## CaZrTeO6 (P312)
r²SCAN results
E_form: -2.51 eV per atom

## RbTcF4 (C2/c)
r²SCAN+rVV10 results
E_form: -2.53 eV per atom

## Li7N2F (R3m)
GGA-PBEsol results
E_form: -0.85 eV per atom

## Ta3V2Ru5 (P2/m)
GGA-PBE results
E_form: -0.28 eV per atom